At the B2GP-PLYP-D3(BJ)//ωB97X-D3(BJ) level, the removal of OH from gaseous YI2(OH) to leave YI2 (remark: not checked against measurements) shows a BDE at 0 K of 5.48 eV.

According to r²SCAN with semicore states, an In atom (bonded to 6 O at 2.05 to 2.35 Å) in amorphous In-Ga-Zn oxide (In:Ga:Zn = 4:1:1) (defect-free, quenched sample 2) (remark: such values missed their lab check, which had only other elements; a learned potential made the glass; the sign means little, as η is near 1) has a ¹¹⁵In quadrupolar coupling constant C_Q of -236 MHz.